Computed values

PET-OMAD-S (machine-learned potential) gives LaLuRu$_{6}$Si$_{4}$ in P6/mmm a formation energy of -0.6 eV/atom.
PBEsol predicts that O$_{6}$Pb$_{2}$ScTa in Imm2 (Pmm2 ordered phase, 100% dissimilar pairs) has a formation energy of -2.5 eV/atom.
LDA predicts that Ga$_{3}$InTe$_{4}$ in P3m1 (remark: doubtful: it includes the strain energy of another functional's geometry) has a formation energy of -0.3 eV/atom.
PBEsol gives FeSe$_{4}$Ta$_{4}$Te$_{4}$ in F-43m (remark: not the ground state) a formation energy of -0.5 eV/atom.